Computed values

amorphous HfO₂ with 6.7 OH per 100 Å² of surface, reaction GaCl3 → GaCl2* + Cl* at a full inhibitor layer of aniline (bound by aniline + OH* → C6H6N* + H2O; 4.2 per nm²), less one molecule per cell,, lateral cell area: 1.19 nm² by optB88-vdW//r2SCAN+rVV10 (remark: not checked against measurements; one patch of a glass that a learned potential made) => ETS relative to the separated reactants -0.69 eV, activation barrier from the adsorbed state 0.50 eV, ETS(inhibited) − ETS(uninhibited), each at its best site 0.84 eV